{"compound": "C12H26O2", "space_group": "P2_1/c", "method": "r2SCAN+rVV10 shifted to the HSE06 gap", "refractive index n (λ → ∞)": 1.59, "high-frequency dielectric constant ε∞": 2.53, "index of refraction at 589 nm": 1.60, "Δn (long-wavelength limit)": 0.013, "birefringence at 589 nm": 0.013, "νd": 74}
{"compound": "Mg4As2O", "space_group": "I4/mmm", "method": "r2SCAN shifted to the HSE06 gap", "refractive index n (λ → ∞)": 2.82, "high-frequency dielectric constant ε∞": 7.95, "index of refraction at 589 nm": 3.11, "Δn (long-wavelength limit)": 0.011, "birefringence at 589 nm": 0.006, "threshold energy for direct absorption of 1 per micrometer [eV]": 2.72}
{"compound": "RbKCd2P2", "space_group": "P-3m1", "method": "r2SCAN+rVV10 shifted to the HSE06 gap", "refractive index n (λ → ∞)": 2.79, "high-frequency dielectric constant ε∞": 7.80, "index of refraction at 589 nm": 2.90, "Δn (long-wavelength limit)": 0.818, "birefringence at 589 nm": 0.699, "threshold energy for direct absorption of 1 per micrometer [eV]": 1.08}
{"compound": "ZrNd3Na3Se8", "space_group": "R-3m", "method": "r2SCAN+rVV10 shifted to the HSE06 gap", "refractive index n (λ → ∞)": 2.48, "high-frequency dielectric constant ε∞": 6.17, "index of refraction at 589 nm": 2.76, "Δn (long-wavelength limit)": 0.214, "birefringence at 589 nm": 0.338, "threshold energy for direct absorption of 1 per micrometer [eV]": 2.41}